According to DFT-r2SCAN, V₇Si (I4/mmm, No. 139) has a total magnetic moment per atom of 0.00 Bohr magnetons per atom.

According to DFT-PBEsol, Mg₃₁Ru₃₂GeP₃₂ (Cm, No. 8) has a total magnetic moment per atom of 0.00 Bohr magnetons per atom.

At the r2SCAN+rVV10 level, LaTe2 (Pma2) shows a total magnetic moment per atom of 0.00 Bohr magnetons per atom.

According to DFT-r2SCAN, Ba2DyCu2CoO7 (Pmmm) (remark: 4f moments left out) has a total magnetic moment per atom of 0.00 Bohr magnetons per atom.

According to r2SCAN+rVV10, Zr₃InN (Pm-3m, No. 221) has a total magnetic moment per atom of 0.00 Bohr magnetons per atom.

According to r2SCAN+rVV10, Hg₃ZnTe₄ (I-42m, No. 121) has a total magnetic moment per atom of 0.00 Bohr magnetons per atom.

At the DFT-r2SCAN level, GdCuSb₂ (P4/nmm, No. 129) shows a total magnetic moment per atom of 0.00 Bohr magnetons per atom.

At the HSE06+D3 level, AgCdAlTe3 (Cc) shows a total magnetic moment per atom of 0.00 Bohr magnetons per atom.

At the DFT-r2SCAN level, Ni₁₂Pt₃Al (P4/mmm, No. 123) shows a total magnetic moment per atom of 0.57 Bohr magnetons per atom.

At the DFT-r2SCAN level, full-Heusler Co₂MnAl shows a total magnetic moment per atom of 1.03 Bohr magnetons per atom. In experiments on Co2MnAl (Fm-3m), the saturation moment per atom is 1 μB.

At the DFT-HSE06 level, Ca₄Ta₂O₉ (P-3c1, No. 165) shows a total magnetic moment per atom of 0.00 Bohr magnetons per atom.

At the r2SCAN+rVV10 level, Y₂SnTe (I4₁/amd, No. 141) shows a total magnetic moment per atom of 0.00 Bohr magnetons per atom.

At the r2SCAN+rVV10 level, Ga3O3N (Imm2) shows a total magnetic moment per atom of 0.00 Bohr magnetons per atom.

At the DFT-r2SCAN level, NiRuGa₂ (P4/mmm, No. 123) shows a total magnetic moment per atom of 0.00 Bohr magnetons per atom.

At the DFT-r2SCAN level, Gd₃InO₆ (R-3, No. 148) shows a total magnetic moment per atom of 0.00 Bohr magnetons per atom.

At the HSEsol level, In10Si2O19 (Cmc21) shows a total magnetic moment per atom of 0.00 Bohr magnetons per atom.